When PtRaBr2Cl4 [C2, No. 5] is calculated with DD-r²SCANH, the calculated band gap is 3.23 eV.

When the (101) surface of Nb4BSi [P4/mcc] (5.7 Å film) is calculated with HSE06 hybrid DFT, the calculated band gap is 0.00 eV.

When BaPbF6 [R-3] is calculated with sX-LDA, the calculated band gap is 5.31 eV.

When Al2MgTe4 [C2, No. 5] is calculated with HSE06 hybrid DFT, the calculated band gap is 3.00 eV.

When Ga2Rh3S2 [R-3m, No. 166] is calculated with HSE06 hybrid DFT, the calculated band gap is 0.00 eV.

When ordered Cd0.75Hg0.25S [Pm-3m, No. 221] is calculated with HSE06 hybrid DFT, the calculated band gap is 0.00 eV.

When PdAsS [P2_13, No. 198] is calculated with v2-sregTM, the calculated band gap is 0.00 eV.

When the (101) surface of PtCuGa4 [P4/mmm] (13.5 Å film) is calculated with WC, the calculated band gap is 0.00 eV.

When CdCN2 (11-20) [R-3m, No. 166] (slab thickness = 12.3 Å) is calculated with HSE06 hybrid DFT, the calculated band gap is 3.33 eV.

When Al7NiTi4 (0 0 1) [Immm, No. 71] (slab thickness = 12.0 Å) is calculated with HSE06 hybrid DFT, the calculated band gap is 0.00 eV.

We ran HSE06 hybrid DFT on PdTa4 (0 1 0) [Fmmm, No. 69] (slab thickness = 6.7 Å) and found that its calculated band gap is 0.00 eV.

We ran HISS+SOC on InNa4Br5 (1 0 0) [I4/m, No. 87] (slab thickness = 14.4 Å) and found that its calculated band gap is 3.07 eV.

We ran HSE06 hybrid DFT on the (11-20) surface of GaAl4P2As3 [R3m] (4.0 Å film) and found that its calculated band gap is 2.70 eV.

We ran HSEsol on the (010) surface of In3GaPAs3 [Cm] (10.5 Å film) and found that its calculated band gap is 1.44 eV.

We ran DFT (PBEsol) on AlMo (1 0 0) [P4/nmm, No. 129] (slab thickness = 6.4 Å) and found that its calculated band gap is 0.00 eV.

When Ga5NiSc6 (0 1 0) [Cmmm, No. 65] (slab thickness = 6.9 Å) is calculated with HSE06 hybrid DFT, the calculated band gap is 0.00 eV.

When the (100) surface of Mn3Pd7 [C2/m] (13.6 Å film) is calculated with r2SCAN meta-GGA (remark: not the ground state), the calculated band gap is 0.00 eV.

We ran N12 on NiSbTe [P2_13, No. 198] and found that its calculated band gap is 0.00 eV.

When Cd3SSe2 [Cc, No. 9] is calculated with HISS, the calculated band gap is 2.05 eV.

When the (100) surface of CrRh2Co [I4/mmm] (5.6 Å film) is calculated with HSE06 hybrid DFT, the calculated band gap is 0.00 eV.

When K3H2F [Immm, No. 71] is calculated with DSH, the calculated band gap is 7.15 eV.

When SbAsN2O2 [P1, No. 1] is calculated with DD-RSH-CAM, the calculated band gap is 4.24 eV.

When Sc4CoPd2Zn [R-3m] is calculated with DFT (PBEsol), the calculated band gap is 0.00 eV.

When AlGa2Ni4Y (10-10) [R-3m, No. 166] (slab thickness = 3.5 Å) is calculated with HISS, the calculated band gap is 0.00 eV.